wurtzite AlN in P63mc, W on Al's site, charge +1, spin 1, about C3v symmetry, nucleus: Al with 4 N at 1.89 to 1.91 Å, 3.26 Å from the atom with the most spin, mean of 3 alike / DFT-HSE06 (remark: the isotropic part lacks core polarization) / smallest-magnitude principal value of the ²⁷Al hyperfine tensor: 8.44 MHz / intermediate-magnitude principal value of the ²⁷Al hyperfine tensor: 8.61 MHz / largest-magnitude principal value of the ²⁷Al hyperfine tensor: 11.5 MHz